DFT results

Ti5Al11 (P4mm, No. 99), +3.6% uniaxial deformation along [110]
functional: optB88-vdW
density of states within about 0.4 eV of the Fermi level: 0.488 states/eV per atom